First-principles data

Crystal, Space group, Case, Theory, Remark, ¹⁷⁷Hf principal hyperfine coupling constant (smallest in magnitude) [MHz], Hafnium-177 hyperfine interaction tensor eigenvalue with the middle absolute value [MHz], Largest-magnitude principal value of the ¹⁷⁷Hf hyperfine tensor [MHz]
o-HfO2, No. 29, "Lu substituting for Hf (Lu_Hf), charge 0, spin 1/2, about C1 symmetry, nucleus: Hf with 7 O at 2.03 to 2.21 Å, 2.18 Å from the atom with the most spin", HSE, "a lower, rearranged state exists; the defect's images may have set the spin's place; the electron may be partly the host's own; the isotropic part lacks core polarization", -21.8, -23.4, -24.8